formula; symmetry; case; functional; result
LaC₂; -; (001)-cut slab, thickness ≈ 13 Å; DFT-PBEsol; "lattice constant a 3.892 Å; mean distance to the nearest neighbour 1.709 Å; height between the outermost atoms 11.01 Å"
KLaTi₂O₆; Pmm2; hydrogen at the oxygen position (site 4 of 4), site fraction 1/24; DFT-PBEsol; "lattice constant a 3.888 Å; lattice constant b 7.786 Å; lattice constant c 3.891 Å; mean distance from the doped site to its 2 nearest neighbours 2.022 Å; change in volume per atom -0.037 %"